First-principles data

Mn_{Ti} in rutile titanium(IV) oxide (net spin 3 μB at charge 0 and 4 μB at charge -1) was studied in DD-r2SCAN (remark: depends on the cell's size; the host also self-traps holes; such values missed their lab check), where its vertical emission energy for radiative capture of a hole by the defect in charge state -1 equals 0.67 eV and its vertical optical transition energy for hole ionization at q = 0 equals 2.78 eV.
Within DD-r2SCAN, Ir_{Ga} in beta-gallium sesquioxide (on the Ga site with 6 O neighbours at a mean 2.00 Å, net spin 2 μB at charge +2 and 1 μB at charge +1) (remark: such values missed their lab check) is found to have an E_em for electron capture at q = +2 (vertical, if radiative) of 3.09 eV and a vertical photoionization energy for electron emission from charge state +1 of 4.73 eV.
Within HISS, Cu on Hf's site in HfSiO4 (I41/amd) (net spin 1 μB at charge -2 and 0 μB at charge -3) (remark: such values missed their lab check) is found to have an E_em for electron capture at q = -2 (vertical, if radiative) of 1.20 eV, a vertical photoionization energy for electron emission from charge state -3 of 3.38 eV, a vertical emission energy for radiative capture of a hole by the defect in charge state -3 of 4.82 eV and a vertical optical transition energy for hole ionization at q = -2 of 7.01 eV.
The C_{i}–Au_{Si} center in diamond cubic elemental silicon (net spin 2 μB at charge +1 and 1 μB at charge 0) was studied in DD-r2SCAN (remark: the same atoms are lower as another defect; the spin is unsure; such values missed their lab check), where its E_em for electron capture at q = +1 (vertical, if radiative) equals 0.94 eV, its vertical photoionization energy for electron emission from charge state 0 equals 1.10 eV and its vertical optical transition energy for hole ionization at q = +1 equals 0.21 eV.
Within hybrid DFT (HSE06), As on O's site in monoclinic ZrO2 (P21/c) (on the O site with 3 Zr neighbours at a mean 2.09 Å, net spin 0 μB at charge +3 and 1 μB at charge +2, in a metastable form at charge +3) (remark: it has rearranged away from the named sites; one charge is never the lowest (negative U); the host also self-traps holes; such energies were too low in their lab check) is found to have a vertical emission energy for radiative capture of a hole by the defect in charge state +2 of 1.32 eV and a vertical optical transition energy for hole ionization at q = +3 of 4.30 eV.
Within HISS, the V_{As}–Ga_{As} center in cubic gallium monoarsenide (net spin 0 μB at charge +1 and 1 μB at charge 0, in a metastable form at charge 0) (remark: such values missed their lab check) is found to have an E_em for electron capture at q = +1 (vertical, if radiative) of 0.26 eV, a vertical photoionization energy for electron emission from charge state 0 of 1.50 eV, a vertical emission energy for radiative capture of a hole by the defect in charge state 0 of 0.22 eV and a vertical optical transition energy for hole ionization at q = +1 of 1.46 eV.
The P_{Si}–Ge_{Si} center in β-trisilicon tetranitride (net spin 0 μB at charge +1 and 1 μB at charge 0) was studied in DFT (r2SCAN) (remark: one charge is never the lowest (negative U); such energies were too low in their lab check), where its E_em for electron capture at q = +1 (vertical, if radiative) equals 0.12 eV, its vertical photoionization energy for electron emission from charge state 0 equals 2.60 eV, its vertical emission energy for radiative capture of a hole by the defect in charge state 0 equals 2.39 eV and its vertical optical transition energy for hole ionization at q = +1 equals 4.87 eV.
Within DD-r2SCAN, the N_{i}–Ti_{Hf} center in monoclinic hafnium(IV) oxide (net spin 0 μB at charge +3 and 1 μB at charge +2, in a metastable form at charge +3) (remark: such values missed their lab check) is found to have an E_em for electron capture at q = +3 (vertical, if radiative) of 3.54 eV and a vertical photoionization energy for electron emission from charge state +2 of 6.44 eV.
Co on Mg's site in MgO (Fm-3m) (net spin 2 μB at charge +1 and 3 μB at charge 0, in a metastable form at charge +1) was studied in DFT (r2SCAN) (remark: a lower electronic state was found; such energies were too low in their lab check), where its E_em for electron capture at q = +1 (vertical, if radiative) equals 3.21 eV and its vertical optical transition energy for hole ionization at q = +1 equals 2.48 eV.
Within hybrid DFT (HSE06), Sc_{Si} in zincblende carborundum (net spin 1 μB at charge 0 and 0 μB at charge -1) (remark: such energies were too low in their lab check) is found to have an E_em for electron capture at q = 0 (vertical, if radiative) of 1.18 eV, a vertical photoionization energy for electron emission from charge state -1 of 2.08 eV, a vertical emission energy for radiative capture of a hole by the defect in charge state -1 of 0.15 eV and a vertical optical transition energy for hole ionization at q = 0 of 1.05 eV.
Within DFT (r2SCAN), the V_{Ga}–S_{N} center in wurtzite gallium mononitride (No. 186) (net spin 2 μB at charge 0 and 1 μB at charge -1) (remark: such energies were too low in their lab check) is found to have an E_em for electron capture at q = 0 (vertical, if radiative) of 0.92 eV, a vertical photoionization energy for electron emission from charge state -1 of 1.74 eV, a vertical emission energy for radiative capture of a hole by the defect in charge state -1 of 0.62 eV and a vertical optical transition energy for hole ionization at q = 0 of 1.44 eV.
The V_{O}–Sc_{Hf} center in ordered Hf0.5Zr0.5O2 (No. 7) (on the O site with 2 Hf + 2 Zr neighbours at a mean 2.19 Å, net spin 1 μB at charge -2 and 0 μB at charge -3, in a metastable form at charge -3) was studied in DD-r2SCAN (remark: the pair isn't bound at some charges; the host also self-traps holes; such values missed their lab check), where its vertical emission energy for radiative capture of a hole by the defect in charge state -3 equals 5.23 eV.
Within HISS, the F_{i}–N_{O} center in quartz (silicon(IV) oxide) (No. 154) (net spin 1 μB at charge -1 and 0 μB at charge -2) (remark: it has rearranged away from the named sites; the pair isn't bound at some charges; such values missed their lab check) is found to have an E_em for electron capture at q = -1 (vertical, if radiative) of 0.92 eV, a vertical photoionization energy for electron emission from charge state -2 of 5.09 eV, a vertical emission energy for radiative capture of a hole by the defect in charge state -2 of 3.88 eV and a vertical optical transition energy for hole ionization at q = -1 of 8.06 eV.
Within hybrid DFT (HSE06), Zn on In's site next to interstitial H in bixbyite In2O3 (Ia-3) (on the In site with 6 O neighbours at a mean 2.19 Å, net spin 1 μB at charge +1 and 0 μB at charge 0, in a metastable form at charge 0) (remark: such energies were too low in their lab check) is found to have an E_em for electron capture at q = +1 (vertical, if radiative) of 0.92 eV.
C_{La} in hexagonal lanthanum sesquioxide (No. 164) (net spin 0 μB at charge +1 and 1 μB at charge 0) was studied in hybrid DFT (HSE06) (remark: one charge is never the lowest (negative U); the host also self-traps holes; such energies were too low in their lab check), where its vertical emission energy for radiative capture of a hole by the defect in charge state 0 equals 3.63 eV.
Ag_{Ti} in tetragonal strontium titanium trioxide (net spin 1 μB at charge 0 and 2 μB at charge -1) was studied in HISS (remark: one charge is never the lowest (negative U); depends on the cell's size; may include a distortion of the host itself; such values missed their lab check), where its E_em for electron capture at q = 0 (vertical, if radiative) equals 1.63 eV, its vertical photoionization energy for electron emission from charge state -1 equals 4.05 eV and its vertical optical transition energy for hole ionization at q = 0 equals 2.43 eV.
The V_{Si}–Sb_{Si} center in zincblende Si0.5Ge0.5 (No. 216) (an ordered alloy, net spin 0 μB at charge +1 and 1 μB at charge 0) was studied in hybrid DFT (HSE06) (remark: the same atoms are lower as another defect; the spin is unsure; such energies were too low in their lab check), where its E_em for electron capture at q = +1 (vertical, if radiative) equals 0.71 eV, its vertical photoionization energy for electron emission from charge state 0 equals 0.95 eV, its vertical emission energy for radiative capture of a hole by the defect in charge state 0 equals 0.14 eV and its vertical optical transition energy for hole ionization at q = +1 equals 0.38 eV.
Within hybrid DFT (HSE06), Tc on Cd's site in zinc-blende CdTe (F-43m) (net spin 4 μB at charge +1 and 5 μB at charge 0) (remark: the spin is unsure; such energies were too low in their lab check) is found to have an E_em for electron capture at q = +1 (vertical, if radiative) of 1.00 eV and a vertical optical transition energy for hole ionization at q = +1 of 0.51 eV.
C on O's site in wurtzite ZnO (P63mc) (net spin 3 μB at charge +1 and 2 μB at charge 0) was studied in hybrid DFT (HSE06) (remark: one charge is never the lowest (negative U); such energies were too low in their lab check), where its E_em for electron capture at q = +1 (vertical, if radiative) equals 0.41 eV, its vertical photoionization energy for electron emission from charge state 0 equals 1.99 eV, its vertical emission energy for radiative capture of a hole by the defect in charge state 0 equals 0.55 eV and its vertical optical transition energy for hole ionization at q = +1 equals 2.14 eV.
Interstitial Pt in alpha-Al2O3 (R-3c) (net spin 1 μB at charge -1 and 0 μB at charge -2, in a metastable form at charge -1) was studied in DD-r2SCAN (remark: one charge is never the lowest (negative U); such values missed their lab check), where its E_em for electron capture at q = -1 (vertical, if radiative) equals 2.01 eV, its vertical photoionization energy for electron emission from charge state -2 equals 6.54 eV, its vertical emission energy for radiative capture of a hole by the defect in charge state -2 equals 3.61 eV and its vertical optical transition energy for hole ionization at q = -1 equals 8.13 eV.
The V_{N}–Hf_{Al} center in 2H-aluminium nitride (net spin 1 μB at charge +1 and 2 μB at charge 0) was studied in HISS (remark: such values missed their lab check), where its E_em for electron capture at q = +1 (vertical, if radiative) equals 1.98 eV, its vertical photoionization energy for electron emission from charge state 0 equals 3.56 eV, its vertical emission energy for radiative capture of a hole by the defect in charge state 0 equals 3.06 eV and its vertical optical transition energy for hole ionization at q = +1 equals 4.64 eV.
The V_{Ga}–Sn_{Ga} center in monoclinic indium gallium zinc oxide (No. 10) (with its cations ordered, net spin 1 μB at charge +1 and 2 μB at charge 0, in a metastable form at charge +1) was studied in HISS (remark: may be a broken-symmetry spin state; one charge is never the lowest (negative U); the spin is unsure; such values missed their lab check), where its E_em for electron capture at q = +1 (vertical, if radiative) equals 1.51 eV, its vertical photoionization energy for electron emission from charge state 0 equals 4.01 eV and its vertical optical transition energy for hole ionization at q = +1 equals 2.53 eV.
Within HISS, Co_{Y} in cubic yttrium sesquioxide (on the Y site with 6 O neighbours at a mean 2.28 Å, net spin 3 μB at charge -1 and 2 μB at charge -2, in a metastable form at charge -1) (remark: the host also self-traps holes; such values missed their lab check) is found to have a vertical emission energy for radiative capture of a hole by the defect in charge state -2 of 4.16 eV.
Within DD-r2SCAN, Pt_{Ga} in 3C-gallium monophosphide (net spin 2 μB at charge +1 and 3 μB at charge 0) (remark: the spin is unsure; such values missed their lab check) is found to have an E_em for electron capture at q = +1 (vertical, if radiative) of 1.89 eV, a vertical photoionization energy for electron emission from charge state 0 of 2.13 eV, a vertical emission energy for radiative capture of a hole by the defect in charge state 0 of 0.22 eV and a vertical optical transition energy for hole ionization at q = +1 of 0.46 eV.